Simulation summary

* a single Ag adatom on Cu(111): DFT-PBEsol (remark: the same calculation in r2SCAN+rVV10 missed its lab check on metal adatoms) adatom binding energy relative to the free atom (negative = bound) -2.623 eV